Simulation summary

With PBE+D3(BJ), we obtain for a neutral Cd vacancy (site 5 of 6) in Cd6SSe5 (Cm) (24-atom cell) (remark: doubtful) a net spin magnetic moment per cell of 0.336 μB and a highest spin moment of any atom of 0.073 μB.

With PBE+D3(BJ), we obtain for C_N (site 4 of 4) in alpha-Si3N4 (1 in 16) a net spin magnetic moment per cell of 1 μB and a highest spin moment of any atom of 0.231 μB.

Calculations on V substituting for Ti in LuScTi2O7 (C2) (25% V) with LDA+U yield a net spin magnetic moment per cell of 1 μB and a highest spin moment of any atom of 0.942 μB.

Calculations on S_P (site 2 of 4) in monoclinic Al3P2As (Cm, no. 8) (12.5% S) with HSE06 (remark: doubtful) yield a net spin magnetic moment per cell of 0.000 μB and a highest spin moment of any atom of 0.000 μB.

With WC, we obtain for Sb_S (next to 3 Hg and 1 Zn) in rhombohedral ordered Cd0.25Hg0.25Zn0.5S (R3m, no. 160) (1 in 16) (remark: doubtful: the moment doesn't fit the electron count, so bands are partly filled on this k-mesh) a net spin magnetic moment per cell of 0.557 μB and a highest spin moment of any atom of 0.103 μB.

With LDA, we obtain for Zn_Ga (site 3 of 4) in trigonal ordered GaSe0.75S0.25 (P3m1, no. 156) (under -2.4% of biaxial strain in the (0001) plane, 1 in 16) (remark: doubtful) a net spin magnetic moment per cell of 0.475 μB and a highest spin moment of any atom of 0.036 μB.

Calculations on V_Ge× (site 1 of 2) in monoclinic SnGeSiN4 (Pm, no. 6) (28-atom cell) with GGA-PBEsol (remark: doubtful) yield a net spin magnetic moment per cell of 4 μB and a highest spin moment of any atom of 0.563 μB.

Calculations on V_In× (site 3 of 3) in trigonal ordered In0.5Ga0.5As (P3m1, no. 156) (36-atom cell) with LDA (remark: doubtful: the moment doesn't fit the electron count, so bands are partly filled on this k-mesh) yield a net spin magnetic moment per cell of 0.596 μB and a highest spin moment of any atom of 0.093 μB.

Calculations on In_Si in tetragonal ordered Ge0.5Si0.5O2 (I-4, no. 82) (under +2.25% of biaxial strain in the (001) plane, 1 in 4) with r²SCAN yield a net spin magnetic moment per cell of 1 μB and a highest spin moment of any atom of 0.169 μB.

Calculations on V_N× (site 4 of 8) in monoclinic ordered Ge2.5Sn0.5N4 (Pm, no. 6) (28-atom cell) with r²SCAN (remark: doubtful: the moment doesn't fit the electron count, so bands are partly filled on this k-mesh) yield a net spin magnetic moment per cell of 0.544 μB and a highest spin moment of any atom of 0.036 μB.

Calculations on a neutral Al vacancy (site 1 of 2) in Y2Al3N5 (R-3m) (40-atom cell) with GGA-PBEsol (remark: doubtful: the moment doesn't fit the electron count, so bands are partly filled on this k-mesh) yield a net spin magnetic moment per cell of 1.181 μB and a highest spin moment of any atom of 0.133 μB.

Calculations on N substituting for O (next to 4 Mg and 2 Zn) in Mg5ZnO6 (C2/m) (1 in 12) with GGA-PBEsol yield a net spin magnetic moment per cell of 1 μB and a highest spin moment of any atom of 0.441 μB.

Calculations on Al_Ge in monoclinic GeSiN2O (Cc, no. 9) (16.7% Al) with r²SCAN yield a net spin magnetic moment per cell of 1 μB and a highest spin moment of any atom of 0.159 μB.

With WC, we obtain for S_Li× in trigonal LiAlS2 (P3m1, no. 156) (36-atom cell) (remark: doubtful: the moment doesn't fit the electron count, so bands are partly filled on this k-mesh) a net spin magnetic moment per cell of 0.740 μB and a highest spin moment of any atom of 0.059 μB.

With r²SCAN, we obtain for P substituting for O in a sheet of WO2 (4.17% P) (remark: doubtful: the moment doesn't fit the electron count, so bands are partly filled on this k-mesh) a net spin magnetic moment per cell of 0.555 μB and a highest spin moment of any atom of 0.027 μB.

With GGA-PBEsol, we obtain for V_F× (next to 3 F, 2 Lu and 1 Y) in monoclinic YLuF6 (P2/m, no. 10) (32-atom cell) a net spin magnetic moment per cell of 1 μB and a highest spin moment of any atom of 0.098 μB.

With HSE06+D3(BJ), we obtain for Sb_Mg in cubic MgTe (F-43m, no. 216) (12.5% Sb) (remark: doubtful) a net spin magnetic moment per cell of 0.250 μB and a highest spin moment of any atom of 0.048 μB.

With LDA, we obtain for Cs_i× in hexagonal perovskite CsMgCl3 (30-atom cell) a net spin magnetic moment per cell of 0.930 μB and a highest spin moment of any atom of 0.411 μB.

With GGA-PBEsol, we obtain for Vac_V× in monoclinic VPO5 (C2/m, no. 12) (28-atom cell) a net spin magnetic moment per cell of 1 μB and a highest spin moment of any atom of 0.211 μB.

With HSE06, we obtain for Mg_La× (10-fold site) in hexagonal La4MgOS6 (P63mc, no. 186) (24-atom cell) (remark: doubtful) a net spin magnetic moment per cell of 0.239 μB and a highest spin moment of any atom of 0.023 μB.

Calculations on Cl_O (4-fold site) in monoclinic LiBO2 (1 in 16) with GGA-PBEsol yield a net spin magnetic moment per cell of 1 μB and a highest spin moment of any atom of 0.242 μB.

Calculations on V_Ga× (site 2 of 2) in trigonal Ga5AlN6 (P31m, no. 157) (36-atom cell) with GGA-PBE (remark: doubtful) yield a net spin magnetic moment per cell of 3.001 μB and a highest spin moment of any atom of 0.449 μB.

With r2SCAN+D3(BJ), we obtain for Br_i× in orthorhombic CsAlBr4 (Pnma, no. 62) (24-atom cell) a net spin magnetic moment per cell of 1 μB and a highest spin moment of any atom of 0.468 μB.

With PBE+D3(BJ), we obtain for V_N× (site 8 of 16) in triclinic Si2GeN4 (P1, no. 1) (28-atom cell) a net spin magnetic moment per cell of 1 μB and a highest spin moment of any atom of 0.068 μB.

With PBE+D3(BJ), we obtain for a neutral W vacancy in WMoSe3Te (P3m1) (24-atom cell) (remark: doubtful: the moment doesn't fit the electron count, so bands are partly filled on this k-mesh) a net spin magnetic moment per cell of 1.695 μB and a highest spin moment of any atom of 0.232 μB.

Calculations on a neutral Fe vacancy (site 1 of 2) in MnFe3F8 (Cmmm) (24-atom cell) with GGA-PBEsol (remark: not the ground state) yield a net spin magnetic moment per cell of 32 μB and a highest spin moment of any atom of 4.471 μB.

With r²SCAN, we obtain for N_O in scheelite-type NaReO4 (12.5% N) a net spin magnetic moment per cell of 1 μB and a highest spin moment of any atom of 0.522 μB.

Calculations on C_N (next to 1 In, 4 Sc and 1 Y) in tetragonal Y2Sc2InN5 (I4/mmm, no. 139) (20% C) with rSCAN (remark: doubtful: the moment doesn't fit the electron count, so bands are partly filled on this k-mesh) yield a net spin magnetic moment per cell of 0.755 μB and a highest spin moment of any atom of 0.191 μB.

With GGA-PBE, we obtain for V_Zn× in kesterite Cu2ZnSnS4 (32-atom cell) (remark: doubtful) a net spin magnetic moment per cell of 0.476 μB and a highest spin moment of any atom of 0.038 μB.

With SCAN, we obtain for Br_S in cubic ordered BeSe0.75S0.25 (P-43m, no. 215) (1 in 4) (remark: doubtful) a net spin magnetic moment per cell of 0.103 μB and a highest spin moment of any atom of 0.005 μB.

Calculations on V_Tl× (next to 3 Br and 3 I) in hexagonal Tl3Br2I (P-6m2, no. 187) (24-atom cell) with RPBE (remark: doubtful) yield a net spin magnetic moment per cell of 0.369 μB and a highest spin moment of any atom of 0.048 μB.

With r²SCAN, we obtain for Au_Cd in wurtzite CdS (P63mc, no. 186) (1 in 18) a net spin magnetic moment per cell of 1 μB and a highest spin moment of any atom of 0.238 μB.